At the r²SCAN level, a Te substitutional on As paired with a Zn substitutional on Ga in GaAs (gallium monoarsenide) (most stable configuration of each charge state) shows a P_min (q = 0), lowest principal value of the elastic dipole tensor P_ij (P > 0 for expansion) of 4.6 eV, a middle principal value of the elastic dipole tensor P_ij at q = 0 (positive = expands the crystal) of 5.2 eV and a largest principal value of the elastic dipole tensor in charge state 0 (positive for lattice expansion) of 5.2 eV. According to transition-state theory on r²SCAN+rVV10, one He atom on free-standing monolayer 1H-WS2 with a vacancy of one W and three of its S neighbours (cut from the upper face) (remark: not checked against measurements; the defect has reconstructed, with an atom moved to another site; rough, by a factor of ten or more; no tunnelling) has a log10(k/s⁻¹) for crossing the permeation barrier, per pore, from the gas at 1 bar and 25 °C of -27.0, a log10 of the permeation rate prefactor (s⁻¹ per pore, from the gas phase at 1 bar, 25 °C) of 6.1, a log10(k/s⁻¹) for crossing the permeation barrier, per pore, from the gas at 1 bar and 400 °C of -8.2 and a log10 of the permeation rate prefactor (s⁻¹ per pore, from the gas phase at 1 bar, 400 °C) of 6.5. According to HSE, Zr on C's site in C [Fd-3m] (in its lowest form at each charge) has a (+/0) donor level above the valence band of 0.47 eV, a dε(+1/0)/dP, referenced to the VBM of 1 meV/GPa and a pressure dependence of the (+1/0) level depth below E_C, d(E_C − E_T)/dP of 4 meV/GPa. According to RPBE//rev-vdW-DF2, cyclo[C(CH)CHCHCHCH] adsorbed on Hf/N-terminated HfN(100) (remark: the same calculation in rev-vdW-DF2 missed its lab check) has an E_f (vs. CH4(g), H2(g)) of 7.59 eV. At the r²SCAN on HSE06 geometries level, a Si substitutional on Zr paired with a Sr substitutional on Zr in monoclinic zirconium oxide (charge -1, spin 1/2, about C1 symmetry, nucleus: Sr with 8 O at 2.27 to 3.05 Å, part of the defect, 4.59 Å from the atom with the most spin) (remark: this charge is never the stable one) shows a ⁸⁷Sr quadrupole coupling e²Qq/h of 94.3 MHz and an integrated spin magnetization in the atom's Voronoi volume of 0.007 electrons. At the DD-PBE0 on HSE06 geometries level, a Ca substitutional on Al paired with interstitial Cu in corundum (aluminium oxide) (charge +1, spin 1/2, about C1 symmetry, nucleus: Al with 6 O at 1.81 to 2.01 Å and 1 Cu at 2.23 Å, 2.23 Å from the atom with the most spin) (remark: the isotropic part lacks core polarization) shows an isotropic component of the aluminum-27 hyperfine interaction of -6.18 MHz and a b(²⁷Al) = (A_∥ − A_iso)/2 of 0.97 MHz. According to r²SCAN, an O atom (neighbours Ga at 1.84 Å (which has 4 O), Ga at 1.85 Å (4 O), Ga at 2.10 Å (4 O); 2.41 Å from the defect) at interstitial H (charge -1; as H on metal; nearest metals Ga at 1.6 Å, Zn at 1.8 Å, Ga at 2.9 Å, Ga at 3.2 Å and Zn at 3.2 Å) in non-crystalline Ga-Zn oxide of metal composition Ga:Zn = 2:1 (remark: not checked against measurements; a learned potential made the glass; usually not the lowest form at this charge; without the cell's charged background, about 0.2 eV higher per unit of positive charge; with the core hole its sign may differ) has an initial-state O 1s core-level binding energy shift relative to the O average in the defect-free film of -0.21 eV and an O 1s binding energy shift in the initial-state approximation, relative to the same atom without the defect of -0.91 eV. At the PBEsol on r²SCAN geometries level, vacancy-mediated migration of Ag in cubic RuSi (ruthenium monosilicide) [No. 221] (substitutional on the Ru site, paired with a Ru vacancy, chemical potentials limited by the elemental phases or spontaneous vacancy formation, competing compounds neglected) (remark: the same calculation in r2SCAN missed its lab check; may not be converged with the cell's size; an upper bound; diffusion in real samples may be far faster) shows an activation energy of diffusion with equilibrium vacancies, Ru-rich of 4.95 eV and an activation energy of diffusion with equilibrium vacancies, Si-rich of 4.03 eV. According to HSE, interstitial Mn in tetragonal PbTiO3 [P4mm] (with the pure elements as reservoirs) (remark: a lower state may be missing; a hybrid suits this metal reservoir poorly; not checked against measurements) has a ΔH_f (E_F = E_VBM + E_g/2) of -0.74 eV, a thermodynamically stable charge state at E_F = E_VBM + E_g/2 of 3 e, an E_f(q = +3, E_F = E_VBM) of -5.41 eV, an E_f(q = +2, E_F = E_VBM) of -3.51 eV and an E_f(q = +1, E_F = E_VBM) of -0.70 eV. At the PBEsol on r²SCAN geometries level, Be migration by the vacancy mechanism in NiAl [Pm-3m] (on Al's site, paired with a vacancy of Al, rich limits set by the pure elements or spontaneous vacancies, ignoring other compounds) (remark: the same calculation in r2SCAN missed its lab check; an upper bound; diffusion in real samples may be far faster) shows an activation energy of diffusion with equilibrium vacancies, Ni-rich of 2.90 eV and an activation energy of diffusion with equilibrium vacancies, Al-rich of 4.02 eV. At the LC-ωPBE-D3(BJ)/SMD//B3LYP-D4 level, the aqueous cleavage of the Ge-Si bond of Ge(OH)-Si at a corner of a ten-atom cage cut from silicon and capped with H, as on a (111) face, with Si elsewhere (a cluster model of SiGe) by HF (3 further explicit waters, etchant at 1 mol/L, direct path with no adduct) (remark: this method missed its lab check; the change with temperature is unreliable; ωB97M-V's barriers for Ge and SiGe are far above those from measured etch rates) shows a log10 of the per-bond transition state theory rate in s⁻¹ at 80 °C in 1 M etchant of -14.0. At the ωB97M-V/SMD//B3LYP-D4 level, the fourth transition state in the aqueous cleavage of the Si-P bond of SiH2(OH)-PH2 (a cluster model of phosphorus-doped silicon) by HF with H3O⁺ (3 further explicit waters, etchant at 1 mol/L, its parts already together, associative path; at this point: Si-P breaks, Si-O breaks and H transfer) shows a WBI of the Si–P bond to the leaving group of 0.49, a central Si atomic charge (IAO) of 1.23 e and an IAO charge on the leaving P of 0.26 e. According to LAK on r²SCAN geometries, an O atom (bonded to 2 Ga and 1 Zn at 1.81 to 2.06 Å) in non-crystalline Ga-Zn oxide of metal composition Ga:Zn = 1:1 (defect-free quenched configuration #3) (remark: such values missed their lab check; a learned potential made the glass) has a ¹⁷O quadrupole coupling constant (C_Q) of 4.25 MHz. At the r²SCAN with semicore states level, an O atom (bonded to 2 Ga and 1 Zn at 1.84 to 1.92 Å) in non-crystalline Ga-Zn oxide of metal composition Ga:Zn = 5:1 (defect-free quenched configuration #5) (remark: such values missed their lab check; a learned potential made the glass) shows a ¹⁷O quadrupole coupling constant (C_Q) of 4.78 MHz. According to HSE, Zr on La's site in hexagonal La2O3 [P-3m1] (charge 0, spin 1/2, about Cs symmetry, nucleus: La with 7 O at 2.37 to 2.95 Å, 3.57 Å from the atom with the most spin, mean of 2 alike) (remark: this charge is never the stable one) has an integrated spin magnetization in the atom's Voronoi volume of 0.065 electrons, an integrated p spin density inside the atomic PAW sphere of 0.002 electrons, an atomic d spin population ρ_d (PAW sphere) of 0.028 electrons and a f-projected spin magnetization within the atom's PAW sphere of 0.009 electrons. At the r²SCAN+rVV10 level, the tetragonal polymorph of HfO2 (P42/nmc) with 12.5% of its cation sites taken by Al and 6.25% by W (cell and ions relaxed to zero stress, single Hf26Al4W2O64 SQS cell) (remark: the tetragonal cell is distorted, and is tetragonal only on average) shows an effective number of nearest neighbors of Al of 4.5, a mean bond length of aluminum atoms of 1.846 Å, an effective number of nearest neighbors of Hf of 6.4, a mean bond length of hafnium atoms of 2.121 Å, an effective number of nearest neighbors of W of 5.3 and a mean bond length of tungsten atoms of 1.898 Å. At the r²SCAN with semicore states level, an O atom (bonded to 3 In at 2.05 to 2.14 Å) in non-crystalline In-Ga oxide of metal composition In:Ga = 1:1 (defect-free quenched configuration #8) (remark: such values missed their lab check; a learned potential made the glass) shows a ¹⁷O quadrupole coupling constant (C_Q) of 5.26 MHz. At the r²SCAN+rVV10 level, a shorted capacitor of tetragonal (P4mm) PbZr0.5Ti0.5O3 (001) between Ir(001) electrodes (16 cation planes thick, ending in (Zr,Ti)O2 below and PbO above, ordered alloy, fcc Ir strained to fit the film, abrupt single-domain model, polarized toward the top interface, at the interface that the polarization points toward) (remark: not checked against measurements) shows an interlayer spacing between the last cation layer of the film and the first electrode layer of 2.68 Å, an intralayer buckling of the electrode's 1st layer of 0.06 Å, a net charge of the nearer electrode half by Bader partitioning, normalised to interface area of -1.61 e/nm², an average net Bader charge of the outermost O in the film of -1.20 e and a maximum height of the film's O atoms above its outermost cation plane of -0.45 Å. According to PBEsol ΔSCF on HSE06 geometries, an Al atom (bonded to 4 O at 1.74 to 1.80 Å; 2.5 Å from the defect's centre; 1.6 Å into the amorphous Al2O3 from the interface at the N face (000-1) of GaN) at an N vacancy (charge +3; 0.9 Å into the GaN from the interface at the N face (000-1) of GaN) in a stack of Al2O3-on-GaN heterostructure with (0001) substrate orientation (remark: atoms' shifts narrowly missed their lab check; one small model of the interface; the glass has partly ordered; the frozen core made Al's shifts 12% off in test molecules) has a core-level shift (CLS) of Al 2p from its mean binding energy inside the pristine (defect-free) amorphous Al2O3 of 1.41 eV, an initial-state contribution to the Al 2p core-level shift relative to the mean line position inside defect-free amorphous Al2O3 of 1.45 eV and a total minus initial-state Al 2p BE shift, both measured from the mean line inside the amorphous Al2O3 with the defect absent of -0.04 eV. According to HSE, a Cu substitutional on Al in yttrium aluminum garnet (Y3Al5O12) (site 16a, first coordination shell 6 × O, average site–O distance 1.92 Å) (remark: this method missed its lab check on levels) has a zero-phonon line energy E_ZPL for capture of an electron by the defect with charge 0 of 3.81 eV, a relaxation energy for electron capture in charge state 0 of 1.22 eV, an average phonon energy for electron capture in charge state 0 of 75 meV, a lower bound on the Huang–Rhys factor S for electron capture in charge state 0 of 16.2, a classical barrier for nonradiative electron capture in the 0 charge state of 1.37 eV and a luminescence peak if a centre of charge 0 captures an electron radiatively of 2.59 eV. According to rev-vdW-DF2, a cluster of 3 titanium atoms on hydroxylated monoclinic HfO2(-111) with terminal and bridging OH densities of 2.3 and 2.3 per nm² (most stable structure found, including reactions with the surface) (remark: the same calculation in r2SCAN+rVV10 missed its lab check; it reacts with the surface, and a lower structure may well be missing) has a formation energy per atom relative to the bulk metal of 0.79 eV and an average binding energy per atom of the supported cluster, free-atom reference (positive = bound) of 4.59 eV. According to HSE, NO on Se's site in free-standing monolayer InSe (remark: such sites, shapes and spins missed their lab check) has a spin magnetic moment per supercell, charge state +2 of 1 μB, a spin magnetic moment per supercell, charge state +1 of 0.0 μB, a spin magnetic moment per supercell, charge state 0 of 1 μB and a spin magnetic moment per supercell, charge state -1 of 0.0 μB. At the harmonic transition-state theory on optB88-vdW//rev-vdW-DF2 level, the reaction Co(iPr-amd)2* → Co(CH3CH(CH3)NC(CH3)NC(CH3)CH3)(iPr-amd)* + H* on Co/Si-terminated CoSi(100) precovered with 2.6 CH3 per nm² (1.56 nm² cell, iPr-amd: N,N'-diisopropylacetamidinate) (remark: the same calculation in rev-vdW-DF2 missed its lab check on clean surfaces' barriers; the barrier may be far too high, as the path may not begin at the reactant's lowest pose; may be too fast, as any rise to the separated fragments isn't counted) shows a log10 of the reactive uptake coefficient at 300 °C, excluding site blocking by the layer of 0.0. According to LAK on r²SCAN geometries, heavily doped InGaZnO4 (R3m) in which 1.4×10²¹ rhenium atoms per cm³ replace 11.1% of the zinc atoms (crystal with Ga and Zn on separate layers, periodic array of neutral dopants, at the pristine r2SCAN lattice, dopant site point group 1, spin-orbit coupling not included) (remark: not checked against measurements; another form is close in energy, and other methods may prefer it) has an atom-projected weight of Re at the conduction band edge E_C of 15 % and a conduction band edge spin splitting (minority minus majority) of -0.291 eV. According to r²SCAN on HSE06 geometries, a Hf substitutional on Si paired with a S substitutional on O in α-quartz silicon(IV) oxide (charge +1, spin 1/2, about C1 symmetry, nucleus: Si with 3 O at 1.60 Å and 1 S at 2.13 Å, 2.13 Å from the atom with the most spin) has an integrated spin magnetization in the atom's Voronoi volume of 0.004 electrons. According to r²SCAN+rVV10, the reaction Si-H* + BEt3 → Si-BEt2* + C2H6 (ligand exchange on a hydrogen-ended surface) on Si(100)-2×1 fully terminated by H–Si–Si–H dimers (simulation box cross-sectional area: 1.18 nm2) has a ZPE correction to the activation energy relative to the adsorbed state of 0.03 eV, a ZPE correction to the TS energy (relative to separated reactants) of 0.03 eV, a ZPE correction to the pre-reaction adsorption energy of 0.00 eV and a ZPE(separated products) − ZPE(separated reactants) of 0.05 eV. According to ωB97X-D3(BJ), the transition state of the gas-phase protolysis Co(EtCp)2 + HI → Co(EtCp)I + EtCpH (quartet path; EtCpH: 1-ethylcyclopentadiene) has an abs(ν_imag) of 90 cm-1, a sum of Hirshfeld atomic charges Σq over the fragment from reactant 1 of 0.02 e and a total spin population on the atoms of the first reactant of 2.97. At the r²SCAN with half a core hole level, an O atom (neighbours Ga at 1.85 Å (which has 4 O), Zn at 2.06 Å (4 O), In at 2.08 Å (5 O)) in amorphous multicomponent oxide with In, Ga and Zn cations in a mole ratio of 3:1:2 (defect-free quenched configuration #6, spectral broadening 1 eV, measured ZnO peak used as the energy calibration standard) (remark: not checked against measurements; a learned potential made the glass) shows an O K-edge absorption cross section at the 1st of 2 peaks of 1.07 Mb and an absolute height of the 2nd of 2 peaks in the oxygen K-edge absorption spectrum of 1.15 Mb. According to r²SCAN, a S substitutional on O in ordered Hf0.5Zr0.5O2 [No. 7] (O site, 2 Hf + 1 Zr neighbours at a mean 2.11 Å, net moment 1 μB at charge +1 and 0 μB at charge 0) (remark: one charge is never the lowest (negative U); such barriers missed their lab check, and real ones can be far lower) has a classical barrier to electron trapping by the defect in charge state +1, from configuration-coordinate curves of 1.92 eV and an activation barrier for capture of an electron at charge +1, Marcus model of 2.23 eV. According to harmonic transition-state theory on r²SCAN+rVV10//rev-vdW-DF2, the reaction NH* + O* → OH* + N* on Si-terminated CoSi2(111) precovered with 9.9 N per nm² (slab area 1.12 × 10⁻¹⁴ cm² per cell) (remark: the same calculation in rev-vdW-DF2 missed its lab check on clean surfaces' barriers; the surface itself rearranges; the layer rearranges into a higher form than its reference, and a lower one may exist; an adsorbed state may be short-lived; the program warned about an electronic state; may include a further rebuilding of the surface; a lower minimum lies just before the saddle) has a base-10 logarithm of the per-site forward rate constant in s⁻¹ at 200 °C and unit coverages of 8.8, a base-10 logarithm of the per-site forward rate constant in s⁻¹ at 300 °C and unit coverages of 9.6 and a base-10 logarithm of the per-site forward rate constant in s⁻¹ at 400 °C and unit coverages of 10.2. At the RPBE//rev-vdW-DF2 level, BH3* decomposition to BH2* and H* on the (111) face of iridium carrying 3.1 acetylacetonate groups per square nanometer (1.61 nm² cell, acac: acetylacetonate) (remark: the layer has a lower arrangement that the search missed; the search may have missed a lower arrangement of the layer; no saddle was found on the path; the clean surface's cell may differ in width; the clean surface's value is doubtful; further bonds break past the saddle; the top lies below the separated reactants or products) shows a peak energy shift ΔE_peak vs. the clean surface (proposed path, gas-referenced energies) of 0.55 eV. At the LAK on r²SCAN geometries level, an O atom (bonded to 1 In, 1 Ga and 2 Zn; 3.37 Å from the defect) at an O vacancy (charge +2; the missing O was bonded to 2 Ga and 1 Zn; nearest metals Ga at 1.9 Å, Zn at 2.1 Å, Ga at 2.6 Å, Ga at 3.4 Å and Ga at 3.4 Å) in amorphous In-Ga-Zn oxide (In:Ga:Zn = 1:4:1) (remark: such values missed their lab check; a learned potential made the glass; includes a lasting rearrangement of the glass) shows a ¹⁷O quadrupole coupling constant (C_Q) of 5.13 MHz.